| Compound | Space group | Functional | Result |
|---|---|---|---|
| Li7Si2O6(AsO4) | C2 | r2SCAN | ρ 2.85 g/cm^3; energy relative to competing phases 36 meV/atom; E_coh per atom 5.02 eV/atom |
| (C2N2)(Cl2) | R-3m | r²SCAN+D4 | E_form 0.42 eV/atom |